First-principles data

Crystal & Case & Theory & Remark & Result \\
\hline
reaction Ge(SH)3(g) + e⁻ → Ge(SH)2(g) + SH⁻(g) & - & PBE0-D3(BJ)//ωB97X-D3(BJ) & not checked against measurements & thermodynamic threshold (T = 0 K) -0.75 eV \\
one Sn atom on free-standing monolayer 1H-WSe2 with a vacancy of one W and three of its Se neighbours (cut from the upper face) & where it lands from below & r2SCAN+rVV10 & this method missed its lab check & height above the mid-plane of the sheet -1.98 Å \\